clean stepped Si(001)-2×1 with rebonded SB steps, reaction H2O(g) → OH* + H* (dissociative adsorption) at the two atoms of the upper terrace's last dimer (bare Si and bare Si), surface cell area 4.73 nm²; HSE06-D3(BJ)//r²SCAN+rVV10 (remark: not checked against measurements; the steps were kept buckled, though a level form with spins is lower in some methods); pre-reaction adsorption energy, negative when bound: -0.93 eV; reaction energy from separated reactants to product: -2.48 eV
β-Si$_3$N$_4$(0001) surface with 6.0 OH groups and 6.0 NH groups per nm², etch step (*N)2(*NH)Si(OH) + HCl(g) → (*N)(*NH)SiCl(OH) + *NH (HCl breaking the Si-N back bond (to *N)), 1.50 nm² supercell; r²SCAN+rVV10 (remark: not checked against measurements; the surface is metastable, as it has a lower form); initial-state adsorption energy E$_{ad}$ (negative for binding): -0.36 eV; product energy relative to the separated reactants: 0.40 eV
amorphous SiO$_2$ surface with 1.4 free OH/nm², etch step (*O)3SiF + HF(g) → (*O)2SiF2 + *OH (HF breaking the Si-O back bond), Si site with initial bond lengths Si-F 1.58 Å and Si-O 1.62, 1.64, 1.66 Å, breaking the 1.66 Å bond, 1.45 nm² cell; rev-vdW-DF2//r²SCAN+rVV10 (remark: not checked against measurements; one patch of a glass that a learned potential made; one site of one small amorphous model; the surface is metastable, as it has a lower form); initial-state adsorption energy E$_{ad}$ (negative for binding): -0.41 eV; product energy relative to the separated reactants: -1.62 eV; ΔE$_r$ for the best of the sites examined (separated reactants to product): -1.69 eV
monoclinic HfO$_2$($\bar{1}$11) hydroxylated with 2.3 terminal OH, 2.3 bridging OH and 2.3 H$_2$O per nm², etch step HF(g) → F (on 1 Hf) + H (on 1 O) (HF splitting its H-F bond, starting over Hf and O), surface unit cell of 1.31 nm²; r²SCAN+rVV10 (remark: not checked against measurements); binding energy of the reactant on the surface before reaction (negative if bound): -0.80 eV; reaction energy relative to the separated reactants: -1.67 eV; energy of the lowest-lying product found for the same dissociation relative to the separated reactants (connectivity may differ from that written): -1.73 eV
clean Ge(001)-2x1 with its in-plane lattice constant changed by +1.5%, reaction Ge2H6(g) → GeH3* + GeH3* (dissociative adsorption; the two halves go to the two atoms of one dimer) at whichever two nearby dimer atoms give the lowest path (bare Ge and bare Ge), surface cell area 2.64 nm²; HSE06-D3(BJ)//r²SCAN+rVV10 (remark: not checked against measurements); pre-reaction adsorption energy, negative when bound: -0.79 eV; reaction energy from separated reactants to product: -2.14 eV
clean (10$\bar{1}$0) surface of AlN, reaction N2H4(g) → N2H3* + H* (dissociative adsorption; N2H3 goes to the Al atom and H to the N atom) at two bonded surface atoms (bare Al and bare N), surface cell area 1.23 nm²; r²SCAN+rVV10 (remark: not checked against measurements); pre-reaction adsorption energy, negative when bound: -2.71 eV; reaction energy from separated reactants to product: -3.71 eV
clean Ir(111), reaction MoO2Cl2 → MoOCl2* + O* (dissociative adsorption), surface cell area 1.02 nm²; RPBE//r²SCAN+rVV10 (remark: not checked against measurements); pre-reaction adsorption energy, negative when bound: 0.68 eV; reaction energy from separated reactants to product: 0.51 eV; energy of reaction from isolated reactants to product, at the best site identified: 0.57 eV
H-terminated Si$_{0.5}$Ge$_{0.5}$(100)-(2×1) with one H per dimer atom, reaction Si-H* + AlMe2(OiPr) → Si-AlMe(OiPr)* + CH4 (ligand exchange on a hydrogen-ended surface), surface cell area 1.22 nm²; rev-vdW-DF2//r²SCAN+rVV10 (remark: not checked against measurements; one random arrangement of the alloy); pre-reaction adsorption energy, negative when bound: -0.52 eV; ΔE$_{rxn}$ from the separated reactants to the separated products: -0.82 eV; energy of reaction from isolated reactants to adsorbed products, before any product desorbs: -0.99 eV; energy cost of desorbing the gaseous product from the surface: 0.17 eV